Calculated properties

dimerized Si(100)-(2×1) surface saturated with one H atom per dimer atom, reaction Si-H* + aniline → Si-NHPh* + H2, cell footprint 1.18 nm²
functional: HSE06-D3(BJ)//r2SCAN+rVV10
remark: r2SCAN+rVV10 missed its lab check on barriers; a lower path may exist
activation barrier (from the adsorbed state): 1.65 eV
transition-state energy (relative to the separated reactants): 1.17 eV

SiOCH, modeled as methylated amorphous SiO2 with 2.8 Si-CH3 and 1.4 OH per nm², reaction C4H12NSi* + H2 → C4H13NSi + H* at a full inhibitor layer of bis(dimethylamino)dimethylsilane (bound by SiMe2(NMe2)2 + H* → SiC4H12N* + C2H7N; 0.7 per nm²), cell footprint 1.45 nm²
functional: ωB97M-V//r2SCAN+rVV10
remark: r2SCAN+rVV10 missed its lab check on layers' densities and losses; one patch of a glass that a learned potential made; the slab may have a lower form
activation barrier (from the adsorbed state): 2.71 eV
transition-state energy (relative to the separated reactants): 2.64 eV
reaction energy (from the separated reactants to the adsorbed products): 1.08 eV
reaction energy (from the separated reactants to the separated products): 1.66 eV
desorption energy of the gaseous product: 0.58 eV